- reduced-density amorphous InGaZnO4 (ρ = 4.75 g cm⁻³), Ga atom (bonded to 4 O at 1.83 to 1.88 Å), non-defective cell, melt-quench realization 5: r²SCAN (remark: such values missed their lab check; a learned potential made the glass) quadrupole coupling C_Q of ⁷¹Ga -20.5 MHz, field-gradient asymmetry η 0.48